ZrTe (space group P4/nmm) by optB88-vdW => lowest optical phonon frequency at Γ (imaginary shown as negative) 61.46 cm⁻¹
GaAlBaSiSe6 (space group P1) by GGA-PBEsol => E_form -0.95 eV/atom
HgCd4Te5 (space group R3m), [11-20]–[0001] shear strain: +4.5% by GGA-PBEsol => strain energy E_s 2.639 meV per atom, shear component of the stress tensor 0.549 GPa
TaMo2TiSi4 (space group Pmm2), +1.5% uniaxial strain parallel to [010] by r²SCAN => density of states N(E) averaged over approximately E_F ± 0.2 eV 0.435 states/eV per atom, strain energy E_s 2.693 meV per atom, uniaxial stress σ (positive in tension) 3.780 GPa
WMo3S12 (space group P1) by HSE (remark: doubtful: it relaxed to a cell whose proportions differ from the given one's by over 8%) => CBM effective mass 0.95 mₑ
Zr2Si (space group P6_3/mmc) by GGA-PBEsol => phonon-limited in-plane resistivity ρ_ab at 300 K 60.58 uOhm cm, e-ph resistivity at 300 K (I ∥ c) 19.45 uOhm cm, electron-phonon interaction constant lambda 0.201, electronic mean free path ℓ at 300 K 9.033 nm; vs experiment: Zr2Si (tetragonal, I4/mcm): resistivity = 49.4 μΩ cm
AlGa3PAs3 (space group Amm2), (001) plane strained biaxially by +1.5% by PBEsol+D3(BJ) (remark: without LO-TO splitting) => maximum zone-center phonon frequency (no LO-TO splitting) 375 cm⁻¹
TiTaHf2N2 (space group Amm2) by r²SCAN => mass per unit volume 12.07 g/cc, mean distance to the closest neighbouring atom 2.132 Å, a 3.153 Å, unit-cell parameter b 7.557 Å, unit-cell parameter c 7.090 Å, ⟨d⟩ from the Ta site to its 3 NNs 2.167 Å